Task: estimate the rVV10 result for P at the S position (site 6 of 8) in trigonal VWTa2S8 (space group #156) (1 out of 24).
Answer: DOS within ~0.4 eV of EF 0.540 states/eV per atom, DOS spin polarization near EF -8.28 %, net μ_spin per cell 2.908 μ_B and maximum site-projected spin moment 0.883 μ_B

Q: What does SCAN give for a (11-20)-oriented surface of rhombohedral Zn4MgS3Te2 (space group #160) (d_slab = 8.0 Å)?
A: The CBM depth below vacuum is 3.4 eV.

Task: estimate the DD-r²SCANH result for NaNbO3 (space group Pmc21).
Answer: computed max. energy gap near EF 4.326 eV and computed gap between the highest occupied and lowest unoccupied levels 4.326 eV
When it is measured, the optical gap is 3.52 eV (orthorhombic, powder, diffuse reflectance Tauc plot).

Task: estimate the LAK result for a neutral interstitial He atom in triclinic PdMg11Ca (space group #2) (calculated in a cell of 26 atoms).
Answer: DOS within ~0.4 eV of EF 0.429 states/eV per atom